At the r²SCAN with HSE06 band edges level, Co on Hf's site in HfZrO4 in Cmmm (remark: this method missed its lab check on levels) shows a zero phonon line (electron capture at charge -1) of 3.22 eV, a relaxation energy (electron capture at charge -1) of 0.81 eV, a mean phonon energy (electron capture at charge -1) of 74 meV, a lower bound on the Huang Rhys factor (electron capture at charge -1) of 11.0, a classical barrier to nonradiative capture (electron capture at charge -1) of 1.79 eV and an emission width at 300 K (electron capture at charge -1) of 0.61 eV. At the LAK on r²SCAN geometries level, an O atom (bonded to 2 In and 1 Ga; 3.47 Å from the defect) at interstitial H (charge +1; as a hydroxyl; nearest metals Ga at 2.5 Å, Ga at 2.5 Å, Zn at 2.9 Å, In at 3.0 Å and In at 3.9 Å) in a-InGaZnO (In:Ga:Zn = 1:2:1) (remark: such values missed their lab check; a learned potential made the glass) shows a quadrupole coupling C_Q of ¹⁷O of 5.30 MHz. At the PBE0-D3(BJ)//ωB97X-D3(BJ) level, the gas-phase dissociative electron attachment e⁻ + NbF5(NHMe2) → NbF4(NHMe2) + F⁻ (remark: not checked against measurements) shows a thermochemical threshold energy at 0 K of 2.08 eV. At the level of a collision-limit estimate on ωB97M-V//PBE0-D3(BJ) with Lindemann falloff, the gas-phase reaction RuH2(PF3)4 → Ru(PF3)4 + H2 (remark: not checked against measurements) shows a log10 of an upper bound on the rate constant in s⁻¹ (300 °C, in 100 Pa of N2) of 1.7. According to HSE06 on r²SCAN geometries, an O atom (bonded to 1 Ga and 2 Zn; 3.06 Å from the defect) at interstitial H (charge -1; as a hydroxyl; nearest metals Ga at 2.3 Å, Zn at 2.4 Å, In at 2.9 Å, Zn at 3.1 Å and In at 3.3 Å) in amorphous In-Ga-Zn oxide (In:Ga:Zn = 2:1:2) (remark: such values missed their lab check; a learned potential made the glass; the structure isn't a minimum in HSE06; metals trap two of the electrons, and in HSE06 such forms are almost never as stable as charge +1; includes a lasting rearrangement of the glass) has a quadrupole coupling C_Q of ¹⁷O of 4.17 MHz. According to TASK on r²SCAN geometries, heavily Cd-doped 4H-SiC (P6_3mc) with 2.78% substitution on the Si sublattice (1.3×10²¹ cm⁻³) (ordered array of neutral impurities on hexagonal (h) sites, 4 nearest-neighbor C, pure host's r2SCAN lattice, local symmetry 3m, spin-orbit coupling neglected) (remark: not checked against measurements; another form is close in energy, and other methods may prefer it) has a shift on doping of the lowest level into which the conduction band edge splits (minority spin) of 0.090 eV, a spectral weight of the lowest level into which the conduction band edge splits (minority spin) of 76 %, a shift on doping of the second-lowest level into which the conduction band edge splits (minority spin) of 0.426 eV and a spectral weight of the second-lowest level into which the conduction band edge splits (minority spin) of 18 %. According to rev-vdW-DF2, the band of the torsion of CH3 bonded to Si (mixed with the skeletal bend at Si bonded to three C and O; 2 modes per cell) at the reacting site after the step O-H* + SiMe3(NMe2) → O-SiMe3* + HNMe2 on 4H-SiC(0001):OH (1 OH per top Si) (simulation cell of 1.0 nm²) (remark: an idealized termination; the product may have lower forms; less sure, as it couples to atoms that were held) has a harmonic wavenumber (intensity-weighted mean) of 296 cm-1. At the PBEsol + Landauer transport level, W at the Σ11 (332)[1-10] symmetric tilt grain boundary in fcc Cu (on Cu sites, solute coverage 3.34 atoms/nm²) (remark: the same calculation in r2SCAN missed its lab check on pure metals' clean boundaries; may not be converged) shows a specific resistance added to the clean boundary's of 0.395 fΩ m², a specific resistance of 0.577 fΩ m², a mean electron reflection probability of 39.3 % and a Landauer conductance per area of 0.6812 ×10¹⁵ S/m². According to r²SCAN on HSE06 geometries, the (H_i + Ti_Hf) complex in HfSiO4 (hafnium orthosilicate) in I41/amd (defect charge 0, electron spin 1/2, point symmetry ~C1) has a net spin on all the H atoms of 0.01 electrons, a net spin on all the Hf atoms of 0.00 electrons, a net spin on all the O atoms of 0.06 electrons, a net spin on all the Si atoms of 0.01 electrons and a net spin on all the Ti atoms of 0.92 electrons. According to optB88-vdW//rev-vdW-DF2, surface decomposition of CH3CH2CH2CH3* to CH3CH2CH2CH2* + H* on the Al termination of Ni2Al3(10-11) (remark: not checked against measurements) has a reaction energy (each species adsorbed separately) of -0.43 eV. According to TASK, interstitial H near the interface between nitrided SiO2 and the polar faces of 4H-SiC (4.7 Å into the 4H-SiC from interface 2, the C face, (000-1), of 4H-SiC against nitrided SiO2, bonded to 1 C at charge +1, bonded to 4 Si at charge -1) (remark: one site in one model; its depth differs with its charge; the same calculation in HSE06 missed its lab check) has an effective correlation energy U (charge 0) of -1.36 eV. At the RPBE ΔSCF on r²SCAN+rVV10 geometries level, a C atom (bonded to H and 2 C, and to 3 Co of the surface; one of 2 alike) of intact adsorbed Mo(C6H6)2 on adsorbate-free Co(0001) (θ = 1.19 nm⁻²) (remark: its lab check passed, but had no case like this; partly dissociated, with a bond stretched by over 18%) shows a core-level C 1s binding energy (from the Fermi level, calibrated to one measured line) of 284.64 eV. According to rev-vdW-DF2, the reaction SiHCl3* → SiCl3* + H* on Si-terminated NbSi2(10-12) precovered with 6.5 Br per nm² (1.53 nm² cell) (remark: this method missed its lab check on clean surfaces' barriers; the barrier may be too high, as the path starts above the reactants' lowest state; the surface itself rearranges; the layer rearranges into a higher form than its reference, and a lower one may exist) has an energy of the transition state relative to the gas-phase reactant of 0.98 eV. At the ωB97X-D3(BJ) level, gaseous SiF3NHN(CH3)2 shows a dipole moment of 3.74 D. According to optB88-vdW//rev-vdW-DF2, CH3Cl on Al/Cu-terminated η2-CuAl(001) (axis setting b < c < a) (remark: the same calculation in rev-vdW-DF2 missed its lab check on binding energies) has a harmonic free energy of adsorption at 10 Pa (200 °C) of 0.58 eV, a harmonic free energy of adsorption at 10 Pa (300 °C) of 0.79 eV and a harmonic free energy of adsorption at 10 Pa (400 °C) of 0.99 eV. At the DFT-r2SCAN level, an In atom (neighbours O at 2.07, 2.07, 2.22 and 2.33 Å; H at 1.89 Å; nearest metal Zn at 3.08 Å; 1.89 Å from the defect) at an O vacancy holding two H (charge 0; as two H on metals; the missing O was bonded to 2 In and 2 Zn; nearest metals Zn at 2.0 Å, In at 2.1 Å, Zn at 2.5 Å, In at 2.7 Å and In at 3.4 Å) in amorphous In-Zn mixed oxide with a molar In-to-Zn ratio of 1:1 (remark: not checked against measurements; a learned potential made the glass; the structure isn't a minimum in HSE06; with the core hole its sign may differ) shows an initial-state In 1s binding-energy shift (relative to its element's mean in the defect-free film) of 0.17 eV and an initial-state In 1s binding-energy shift (relative to the same atom without the defect) of -0.23 eV.